formula	symmetry	method	remark	magnetic moment [μB per atom]
Mn3NiSe6	#148	DFT (r2SCAN)	doubtful	0.91